compound; system; method; remark; decelerating force on the departing fragment at 139.06 fs [eV/Å]; decelerating force on the departing fragment at 168.37 fs [eV/Å]; decelerating force on the departing fragment at 198.37 fs [eV/Å]; decelerating force on the departing fragment at 225.37 fs [eV/Å]; decelerating force on the departing fragment at 258.37 fs [eV/Å]; decelerating force on the departing fragment at 292.86 fs [eV/Å]
fluorinated monoclinic HfO2(-111), with 18.3 F per nm²; recoil ejection of HfF from the surface, kick along the outward normal to the group HfF as a whole, which has 4 Hf-O and 4 Hf-F bonds to the surface and whose Hf lies 2.02 Å below the highest atom, 1.31 nm² cell at 0 K, one trajectory after a recoil of 12.42 eV, the departing fragment being the kicked atoms with any ligands that hung on them, less any that have broken away; r2SCAN molecular dynamics; may be off, as the trajectory didn't conserve energy well; 0.46; -0.25; -0.43; 1.76; 1.09; -0.02